Calculated properties

- B2 AlNi (Pm-3m), on the lattice of AlCu: optB88-vdW DOS within ~0.2 eV of E_F 0.459 states/eV per atom, Fermi-surface average of v_F 7.038 10⁵ m/s, maximum local spin moment 0.000 Bohr magnetons
- MnNiP (P-62m), +2.4% biaxial strain in the (10-10) plane: LDA DOS within ~0.2 eV of E_F 0.639 states/eV per atom, spin polarization around the Fermi energy -55.18 %, maximum local spin moment 2.185 Bohr magnetons